First-principles data

At the MS0 level, Pb substituting for Ti (site 2 of 4) in Ti4CrCN4 (R3m) (1 in 16) (remark: doubtful: it includes the strain energy of another functional's geometry) shows a substitution energy E_sub of 9.58 eV.

At the AM05 level, Sc4AgZn2In (R-3m) shows an electronic DOS in a window of about ±0.4 eV centered on the Fermi energy of 0.874 states/eV per atom.

At the SevenNet-0 (machine-learned potential) level, a neutral cobalt-on-vanadium antisite (Co_V) (next to 8 Co and 4 V) in V3Co5 (Cmmm) (32-site supercell, μ_V at the V-rich limit) shows a defect formation energy of 0.52 eV.

According to PET-OMat-S (machine-learned potential), a gallium substitutional on thallium (Ga_Tl) in K2TlInO4 (P2/m) (1/6 substitution) has a substitution energy E_sub of -2.22 eV.